crystal	space group	system	functional	remark	double acceptor level (1-/2-) above Ev [eV]	double acceptor level (1-/2-) below Ec [eV]
ordered In0.125Al0.875N	Cm, monoclinic	Au atom occupying an Al lattice site (Au_Al), alloy with ordered site occupancy, 4b crystallographic site with 4 adjacent nitrogen atoms, 1.90 Å away on average	r²SCAN with HSE06 band edges	spin-orbit coupling matters here, and is left out; less sure for a partly filled d or f shell; the host's gap may be too narrow	2.88	1.65